Simulation summary

gaseous Mn(NH2NH)Cp
functional: ωB97X-D3(BJ)
permanent dipole moment: 1.84 D

gaseous Zn(tmeda)ICl, from the crystal with space group C2/c, 4 formula units per primitive cell
functional: rev-vdW-DF2
total dipole moment: 8.49 D
average Zn–Cl bond length: 2.200 angstrom
average Zn–I bond length: 2.517 angstrom
average Zn–N bond length: 2.192 angstrom

gaseous GeCl(NMe2)3
functional: PBE0-D3(BJ)
total dipole moment: 2.05 D
HOMO level: -6.29 eV
calculated frontier orbital energy gap: 6.02 eV
zero-point vibrational energy (ZPVE): 653.2 kJ mol⁻¹
standard molar entropy S°_m(298 K): 541 J/(mol K)
harmonic vibrational frequency of the most intense IR band: 2971 1/cm

isolated Mn⁰–Pd⁰ atom pair, lowest-energy state found, μ > 0 for Pd(δ+) polarity
functional: scalar-relativistic r2SCAN
dipole moment at a separation of 0.25 Å: -1.77 D
dipole moment at a separation of 0.3 Å: 0.63 D
dipole moment at a separation of 0.35 Å: 1.57 D
dipole moment at a separation of 0.4 Å: 1.41 D
dipole moment at a separation of 0.45 Å: 1.61 D
dipole moment at a separation of 0.5 Å: 2.32 D

gaseous ZrF4, from the crystal with space group P42/m, 8 formula units per primitive cell
functional: rev-vdW-DF2
total dipole moment: 0.00 D
lowest harmonic vibrational wavenumber: 159 1/cm

gaseous TaCl4(OSiH3)
functional: PBE0-D3(BJ)
total dipole moment: 2.75 D
HOMO level: -8.75 eV
calculated frontier orbital energy gap: 5.41 eV
zero-point vibrational energy (ZPVE): 90.8 kJ mol⁻¹
standard molar entropy S°_m(298 K): 464 J/(mol K)
harmonic vibrational frequency of the most intense IR band: 924 1/cm

gaseous InMe3(PMe3), name: trimethyl(trimethylphosphine)indium
functional: ωB97M-V without VV10//ωB97X-D3(BJ)
total dipole moment: 5.15 D

isolated B⁰–Ti⁰ atom pair, lowest-energy state found, μ > 0 for Ti(δ+) polarity
functional: scalar-relativistic r2SCAN
dipole moment at a separation of 0.8 Å: 3.33 D
dipole moment at a separation of 0.9 Å: 4.11 D
dipole moment at a separation of 1 Å: 1.11 D
dipole moment at a separation of 1.1 Å: 3.37 D
dipole moment at a separation of 1.2 Å: 4.66 D
dipole moment at a separation of 1.3 Å: 5.34 D